Computed values

crystal; symmetry; theory; magnetization M [μB per atom]
MgAl2SiAs4; I-4; HSE06; 0.00
Mg2IrAg; P63/mmc; r²SCAN; 0.00
Mn4FeS5; #12; r²SCAN; 0.00
Cs4Mg3Cl2F8; #64; r²SCAN; 0.00